an isolated pair of neutral He and Ag atoms (lowest electronic state found, relative to the separate atoms) was studied in scalar-relativistic r2SCAN (remark: not checked against measurements), where its interaction energy ΔE_int at 0.3 Å equals 829.3 eV, its interaction energy ΔE_int at 0.35 Å equals 573.1 eV, its interaction energy ΔE_int at 0.4 Å equals 402.7 eV, its interaction energy ΔE_int at 0.45 Å equals 288.3 eV, its interaction energy ΔE_int at 0.5 Å equals 210.4 eV and its interaction energy ΔE_int at 0.6 Å equals 118.5 eV.

Within scalar-relativistic LDA, an isolated V⁰–W⁰ atom pair (lowest state found, referenced to the free atoms) (remark: not checked against measurements; lacks spin-orbit coupling, which matters here) is found to have an interaction energy ΔE_int at 1 Å of 116.8 eV, an interaction energy ΔE_int at 1.1 Å of 65.87 eV, an interaction energy ΔE_int at 1.2 Å of 35.23 eV, an interaction energy ΔE_int at 1.3 Å of 16.75 eV, an interaction energy ΔE_int at 1.4 Å of 5.877 eV and an interaction energy ΔE_int at 1.5 Å of -0.184 eV.

Within scalar-relativistic r2SCAN, an isolated Zn⁰–Se⁰ atom pair (lowest state found, referenced to the free atoms) (remark: not checked against measurements) is found to have an interaction energy ΔE_int at 0.6 Å of 899.1 eV, an interaction energy ΔE_int at 0.7 Å of 527.0 eV, an interaction energy ΔE_int at 0.8 Å of 296.9 eV, an interaction energy ΔE_int at 0.9 Å of 170.8 eV, an interaction energy ΔE_int at 1 Å of 102.0 eV and an interaction energy ΔE_int at 1.1 Å of 62.60 eV.

Within scalar-relativistic ωB97M-V, an isolated Mg⁰–Ca⁰ atom pair (lowest state found, referenced to the free atoms) (remark: not checked against measurements) is found to have an interaction energy ΔE_int at 0.125 Å of 11917.3 eV, an interaction energy ΔE_int at 0.15 Å of 8691.9 eV, an interaction energy ΔE_int at 0.2 Å of 5012.6 eV, an interaction energy ΔE_int at 0.25 Å of 3143.9 eV, an interaction energy ΔE_int at 0.3 Å of 2123.9 eV and an interaction energy ΔE_int at 0.35 Å of 1526.7 eV.

Within scalar-relativistic ωB97M-V, an isolated N⁰–Y⁰ atom pair (lowest state found, referenced to the free atoms) (remark: not checked against measurements) is found to have an interaction energy ΔE_int at 0.15 Å of 9087.0 eV, an interaction energy ΔE_int at 0.2 Å of 5304.7 eV, an interaction energy ΔE_int at 0.25 Å of 3428.6 eV, an interaction energy ΔE_int at 0.3 Å of 2276.1 eV, an interaction energy ΔE_int at 0.35 Å of 1555.0 eV and an interaction energy ΔE_int at 0.4 Å of 1094.9 eV.

an isolated Cl⁰–Cs⁰ atom pair (lowest state found, referenced to the free atoms) was studied in scalar-relativistic ωB97M-V (remark: not checked against measurements), where its interaction energy ΔE_int at 2 Å equals 1.614 eV, its interaction energy ΔE_int at 2.2 Å equals -1.724 eV and its interaction energy ΔE_int at 2.4 Å equals -3.472 eV.

an isolated pair of neutral Cu and Br atoms (lowest electronic state found, relative to the separate atoms) was studied in scalar-relativistic LDA (remark: not checked against measurements), where its interaction energy ΔE_int at 0.6 Å equals 892.4 eV, its interaction energy ΔE_int at 0.7 Å equals 520.6 eV, its interaction energy ΔE_int at 0.8 Å equals 291.6 eV, its interaction energy ΔE_int at 0.9 Å equals 166.4 eV, its interaction energy ΔE_int at 1 Å equals 97.97 eV and its interaction energy ΔE_int at 1.1 Å equals 58.75 eV.

an isolated V⁰–Ru⁰ atom pair (lowest state found, referenced to the free atoms) was studied in scalar-relativistic LDA (remark: not checked against measurements), where its interaction energy ΔE_int at 1.2 Å equals 26.39 eV, its interaction energy ΔE_int at 1.3 Å equals 11.23 eV, its interaction energy ΔE_int at 1.4 Å equals 2.274 eV, its interaction energy ΔE_int at 1.5 Å equals -2.781 eV, its interaction energy ΔE_int at 1.6 Å equals -5.434 eV and its interaction energy ΔE_int at 1.8 Å equals -6.941 eV.

an isolated P⁰–Ga⁰ atom pair (lowest state found, referenced to the free atoms) was studied in scalar-relativistic PBE0 (remark: not checked against measurements), where its interaction energy ΔE_int at 0.2 Å equals 8825.0 eV, its interaction energy ΔE_int at 0.25 Å equals 5517.0 eV, its interaction energy ΔE_int at 0.3 Å equals 3587.6 eV, its interaction energy ΔE_int at 0.35 Å equals 2411.6 eV, its interaction energy ΔE_int at 0.4 Å equals 1685.0 eV and its interaction energy ΔE_int at 0.45 Å equals 1221.6 eV.

Within scalar-relativistic CCSD(T), an isolated He⁰–Sc⁰ atom pair (lowest state found, referenced to the free atoms) (remark: not checked against measurements) is found to have an interaction energy ΔE_int at 0.6 Å of 79.50 eV, an interaction energy ΔE_int at 0.7 Å of 51.37 eV, an interaction energy ΔE_int at 0.8 Å of 34.74 eV, an interaction energy ΔE_int at 0.9 Å of 23.81 eV, an interaction energy ΔE_int at 1 Å of 16.22 eV and an interaction energy ΔE_int at 1.1 Å of 10.93 eV.

Within scalar-relativistic MP2, an isolated Ar⁰–Ba⁰ atom pair (lowest state found, referenced to the free atoms) (remark: not checked against measurements) is found to have an interaction energy ΔE_int at 4 Å of 0.040 eV.

an isolated B⁰–V⁰ atom pair (lowest state found, referenced to the free atoms) was studied in scalar-relativistic LDA (remark: not checked against measurements), where its interaction energy ΔE_int at 0.1 Å equals 8460.2 eV, its interaction energy ΔE_int at 0.125 Å equals 5939.3 eV, its interaction energy ΔE_int at 0.15 Å equals 4379.2 eV, its interaction energy ΔE_int at 0.2 Å equals 2581.1 eV, its interaction energy ΔE_int at 0.25 Å equals 1616.5 eV and its interaction energy ΔE_int at 0.3 Å equals 1061.3 eV.

Within scalar-relativistic LDA, an isolated Mo⁰–Xe⁰ atom pair (lowest state found, referenced to the free atoms) (remark: not checked against measurements) is found to have an interaction energy ΔE_int at 1.4 Å of 56.88 eV, an interaction energy ΔE_int at 1.5 Å of 38.29 eV, an interaction energy ΔE_int at 1.6 Å of 25.67 eV, an interaction energy ΔE_int at 1.8 Å of 11.42 eV, an interaction energy ΔE_int at 2 Å of 4.985 eV and an interaction energy ΔE_int at 2.2 Å of 2.223 eV.

an isolated Ca⁰–Cd⁰ atom pair (lowest state found, referenced to the free atoms) was studied in scalar-relativistic MP2 (remark: not checked against measurements), where its interaction energy ΔE_int at 0.7 Å equals 568.8 eV, its interaction energy ΔE_int at 0.8 Å equals 340.2 eV, its interaction energy ΔE_int at 0.9 Å equals 213.8 eV, its interaction energy ΔE_int at 1 Å equals 140.0 eV, its interaction energy ΔE_int at 1.1 Å equals 94.18 eV and its interaction energy ΔE_int at 1.2 Å equals 64.43 eV.

an isolated Ni⁰–Sn⁰ atom pair (lowest state found, referenced to the free atoms) was studied in scalar-relativistic MP2 (remark: not checked against measurements), where its interaction energy ΔE_int at 0.8 Å equals 395.1 eV, its interaction energy ΔE_int at 0.9 Å equals 248.8 eV, its interaction energy ΔE_int at 1 Å equals 157.5 eV, its interaction energy ΔE_int at 1.1 Å equals 98.06 eV, its interaction energy ΔE_int at 1.2 Å equals 59.87 eV and its interaction energy ΔE_int at 1.3 Å equals 36.55 eV.

Within scalar-relativistic r2SCAN, an isolated Al⁰–Te⁰ atom pair (lowest state found, referenced to the free atoms) (remark: not checked against measurements) is found to have an interaction energy ΔE_int at 0.5 Å of 1277.6 eV, an interaction energy ΔE_int at 0.6 Å of 754.5 eV, an interaction energy ΔE_int at 0.7 Å of 466.4 eV, an interaction energy ΔE_int at 0.8 Å of 285.9 eV, an interaction energy ΔE_int at 0.9 Å of 177.9 eV and an interaction energy ΔE_int at 1 Å of 114.2 eV.